r²SCAN+rVV10 run on gaseous GaF2I finished: energy of dimerization per dimer, negative for a bound dimer = -1.79 eV
ωB97M-V//r²SCAN+rVV10 run on gaseous AlF2(NMe2) (remark: only r2SCAN+rVV10 has a lab check's verdict) finished: energy of dimerization per dimer, negative for a bound dimer = -3.02 eV
HSE06-D3(BJ)//r²SCAN+rVV10 run on gaseous InH2F (remark: only r2SCAN+rVV10 has a lab check's verdict) finished: energy of dimerization per dimer, negative for a bound dimer = -1.95 eV